Computed values

compound & space group & system & theory & remark & result \\
\hline
samarium vanadate & - & (101)-cut slab, approximately 9 Å thick & r²SCAN+SOC & - & magnetic moment 0.83 μB/atom \\
Ga$_5$PdSc$_3$ & P-62m, no. 189 & Pb-on-Ga substitution (12-fold site), 6.67% Pb doping & optB88-vdW & - & density of states within about 0.4 eV of the Fermi level 0.352 states/eV per atom \\
As$_5$Cu$_4$U$_2$ & I4/mmm, no. 139 & - & r2SCAN meta-GGA & - & volume 17.8 Å³/atom \\
TaNbCr4 & I-4m2 & - & RPA@r²SCAN & - & energy of mixing from TaCr2 and NbCr2 in the Fd-3m structure 0.146 meV/atom \\
(110) Ga$_2$PSb surface & I-42d, no. 122 & 8.2 Å thick layer & HSE06 hybrid DFT & - & surface energy 0.65 J/m2 \\
(111) Ca$_2$H$_6$Ru surface & Fm-3m, no. 225 & 4.1 Å thick layer & HSE12s & doubtful: it includes the strain energy of another functional's geometry & surface energy 0.56 J/m2 \\
BrHHfSe & R3m, no. 160 & two-dimensional (2D) nanosheet, number of layers: 1 & rev-vdW-DF2 & doubtful: it includes the strain energy of another functional's geometry & formation energy -1.20 eV/atom \\
(111) Br$_6$Rb$_2$Zr surface & Fm-3m, no. 225 & 18.4 Å thick layer & SevenNet-0 (machine-learned potential) & - & surface energy 0.02 J/m2 \\